interstitial H near the interface of nitrided SiO2 on the polar faces of 4H-SiC, 0.3 Å into the amorphous SiO2 from interface 2, the C face, (000-1), of 4H-SiC against nitrided SiO2, bonded to 1 N at charge +1, bonded to 1 C at charge -1 | hybrid DFT (HSE06) (remark: one site in one model; includes a wider rearrangement of the stack; its rebonding leaves an atom further out short of a bond; this method missed its lab check) | U_eff = E(q+1) + E(q−1) − 2E(q) at q = 0 -0.19 eV
β-Si3N4(0001) surface terminated with 6.0 NH2 and 6.0 NH per nm², band of the scissor of CH2 bonded to C and Ru (mixed with the antisymmetric deformation of CH3 bonded to C; 2 modes per cell) at the reacting site after the step Ru(dmbd)(CO)3 → Ru(dmbd)(CO)2* + CO (dmbd = 2,3-dimethylbutadiene), 1.5 nm² per periodic cell | r2SCAN+rVV10 (remark: such values missed their lab check in r2SCAN+rVV10; the product may have lower forms) | intensity-weighted average harmonic wavenumber 1486 1/cm
amorphous SiO2 surface model (OH coverage = 4.1 nm⁻²), band of the O-C stretch of CH3 bonded to O (the 2nd highest in wavenumber of 3 such; one mode per cell) at the reacting site before the step O-H* + O-Hf(OMe)3* → (O)2Hf(OMe)2* + MeOH (earlier: Hf(OMe)4 monomer binds at O-H and loses OMe as MeOH), 1.5 nm² per periodic cell | DFT (PBEsol) (remark: one small patch, and a learned potential made the glass) | d_avg of the bonds involved in the stretching mode 1.399 angstrom
AlF3, struck F lattice atom, α-AlF3, CN 2 (Al), 176-atom box at 0 K, [-0.74 -0.26 1 0.58] recoil 97° from the nearest neighbour bond, impact parameter 0.1 Å on the F atom 2.9 Å away along the path | r2SCAN molecular dynamics (remark: not checked against measurements; from the kinematics of one head-on collision with a free atom) | kinematic threshold energy E_th of incident H ions for any lasting lattice damage 124 eV | kinematic threshold energy E_th of incident He ions for any lasting lattice damage 41.2 eV | kinematic threshold energy E_th of incident B ions for any lasting lattice damage 25.6 eV | kinematic threshold energy E_th of incident F ions for any lasting lattice damage 23.7 eV | kinematic threshold energy E_th of incident Ar ions for any lasting lattice damage 27.1 eV | kinematic threshold energy E_th of incident As ions for any lasting lattice damage 36.7 eV
cubic Y2O3 in Ia-3, Sn on Y's site, charge -2, spin 1/2, on the Y site with 6 O at a mean 2.28 Å, about C3 symmetry, nucleus: O with 4 Y at 2.25 to 2.29 Å, 3.83 Å from the atom with the most spin, mean of 3 alike | PBEsol on HSE06 geometries (remark: this charge is never the stable one) | isotropic hyperfine parameter a for ¹⁷O -9.22 MHz | axial component of the ¹⁷O hyperfine tensor, (A∥ − A_iso)/2 -2.50 MHz | ¹⁷O quadrupole coupling constant -0.81 MHz | Voronoi spin population of the atom 0.045 electrons
Si2CN4 in #41, Pt interstitial defect | hybrid DFT (HSE06) (remark: a lower state may be missing; spin-orbit coupling matters here, and is left out; less sure for a partly filled d or f shell; a charge may not be stable; the host's gap may be too narrow; this method missed its lab check) | E(0/1-) - E_VBM 3.77 eV | E_CBM - E(0/1-) 2.01 eV | E(1-/2-) - E_VBM 3.83 eV | E_CBM - E(1-/2-) 1.95 eV
bare Pt(111), ordered monolayer of the carboxylic acid C19H38O2 (R-COOH → RCOO* + ½ H2, R = octadecyl), 5 molecules per nm², 1 per cell | optB88-vdW on rev-vdW-DF2 geometries (remark: this kind of calculation missed its lab check; such changes were mostly too negative; noisy by about 0.05 eV) | work function shift ΔΦ on coating -2.11 eV
amorphous oxide of Ga and Zn in the atomic ratio 5:1, O atom (bonded to 2 Ga and 1 Zn at 1.83 to 2.03 Å), pristine, quenched model 6 | HSE06 on r2SCAN geometries (remark: such values missed their lab check; a learned potential made the glass) | C_Q(¹⁷O) 4.05 MHz
first intermediate in the aqueous cleavage of the Si-O bond of Si(OSiH3)2(O⁻)-OSiH3 (a cluster model of SiO2 in an alkali) by water (helped by H3PO4), 3 further explicit waters, etchant at 1 mol/L, associative path; at this point: adduct | B3LYP-D4/C-PCM | internuclear distance of the scissile Si–O bond to the leaving group 1.676 angstrom
4H-SiC in P63mc, S on C's site next to interstitial C, 4H polytype, charge +1, C1 symmetry, further mode above the host's phonon bands: the only one, largest on a C with 4 Si as neighbours | DFT (r2SCAN) | harmonic frequency 1000 1/cm
amorphous HfO2 with a surface fluorine density of 6.7 nm⁻², surface Hf atom (bonded to 4 O and 2 F, and to O of the adsorbate; 3.3 Å below the adsorbate-free surface's top heavy atom) beside intact adsorbed H2O2, adsorbate coverage of 0.84 per nm² | r2SCAN ΔSCF on r2SCAN+rVV10 geometries (remark: its lab check passed, but had no case like this; one small patch, and a learned potential made the glass; the surface is metastable, as it has a lower form; its calibration, in a metal, may not carry over; a bond of the surface opens; less sure for a transition metal in a compound) | Hf 4f7/2 core ionization energy (relative to the vacuum level of the surface with no adsorbate, calibrated using one experimental peak) 22.71 eV
a Ga vacancy with added 3 H near the interface of Al2O3 on As-terminated In0.5Ga0.5As(001), 5.4 Å into the In0.5Ga0.5As from interface 1, the upper As-terminated (001) face of In0.5Ga0.5As against Al2O3 | HISS (remark: one site in one model; the defect moves or rebonds away from this site; not checked against measurements) | binding energy of 3 H relative to free atoms (positive = bound), in charge state +2 before and after 7.74 eV | binding energy of 3 H relative to free atoms (positive = bound), in charge state +1 before and after 7.28 eV | binding energy of 3 H relative to free atoms (positive = bound), in charge state 0 before and after 8.79 eV | binding energy of 3 H atoms with respect to free atoms, positive for bound, Fermi level at the In0.5Ga0.5As valence-band edge 7.63 eV | E_b relative to 3 isolated H atoms (E_b > 0 if bound), E_F at midgap of In0.5Ga0.5As 8.17 eV
bixbyite In2O3 in #206, As-on-O substitution, spin-polarized, total moment 1 μB at charge state +2 and 0 μB at charge state +1 | HISS (remark: it has rearranged away from the named sites; one charge is never the lowest (negative U); this method missed its lab check) | E(2+/1+) - E_VBM 1.97 eV | E_CBM - E(2+/1+) 1.57 eV
encounter complex for gas-phase conversion of RhF6 and In(CH3)3 into Rh(CH3)F5 and In(CH3)2F by ligand exchange, spin multiplicity 4 | ωB97X-D3(BJ) | r_In–F (bond formed during the reaction) 2.11 angstrom | In-F MBO (bond formed on reaction) 0.42
gaseous BFBr2, name: dibromofluoroborane | binary-encounter-Bethe (BEB) theory on G0W0 levels//ωB97X-D3(BJ) (remark: not checked against measurements) | total electron-impact ionization cross section at 12 eV 0.187 Å² | total electron-impact ionization cross section at 15 eV 1.62 Å² | total electron-impact ionization cross section at 20 eV 4.05 Å² | total electron-impact ionization cross section at 30 eV 7.43 Å² | total electron-impact ionization cross section at 50 eV 10.1 Å² | total electron-impact ionization cross section at 70 eV 10.5 Å²
polar orthorhombic (Pca21) HfO2 with La on 9.38% of the cation sites and V on 9.38% of the cation sites, 0 GPa, Hf26La3V3O64 quasirandom supercell, single configuration | DFT-LDA (remark: not checked against measurements) | bulk modulus (Voigt–Reuss–Hill average) 93 GPa | shear modulus (Voigt–Reuss–Hill average) 70 GPa